Simulation summary

Ta3V2CrC [Fd-3m] was studied in DFT (r2SCAN), where its V/N equals 14 Å³ per atom. Ga3 Lu1 O9 Y2 [P63cm, hexagonal] (temperature: 300) was studied in DFT (r2SCAN), where its lattice thermal conductivity κL in the c direction at 300 K from the phonon BTE with the r2SCAN functional equals 15.17 W m⁻¹ K⁻¹. Within DFT (r2SCAN), Ba1 Li2 Te6 Y4 [P3m1, trigonal] is found to have a color coordinate difference a* − b* of 17. Within hybrid DFT (HSE06), Ba3 Ir2 O9 [P63/mmc, hexagonal] is found to have a computed smallest valence-to-conduction band separation at the same k-point of 2.25 eV.